We ran HISS on substitutional Mo on the Hf site in HfTa2N (P4/nmm) (1 of 8 replaced) and found that its average DOS within approximately ±0.4 eV of the Fermi level is 0.430 states/eV per atom.
When ScTi7In2C4P2 (P3m1) (middle pair) is calculated with r²SCAN, the average DOS within approximately ±0.4 eV of the Fermi level is 0.467 states/eV per atom.
We ran GGA-PBEsol on WIr2Co (Amm2) and found that its average DOS within approximately ±0.4 eV of the Fermi level is 0.675 states/eV per atom, its spin polarization around the Fermi energy is 2.13 % and its maximum local spin moment is 0.526 Bohr magnetons.
When substitutional Li on the Pd site in ordered TiPdNiIn0.5Al0.5 (P-4m2) (1 of 8 replaced) is calculated with HSE, the average DOS within approximately ±0.4 eV of the Fermi level is 0.519 states/eV per atom.